DFT results

r2SCAN meta-GGA gives the Ru-Co-Cu-Al compound RuCo2CuAl4 in No. 166 a cell length a of 4.105 Å and a c-axis length of 20.10 Å.